Simulation summary

Formula	Symmetry	System	Theory	Pair separation r(B–N) for the most stable structure identified [Å]
Mo	Im3̄m	interstitial B paired with interstitial N, supercell size: 108 sites	r²SCAN	3.66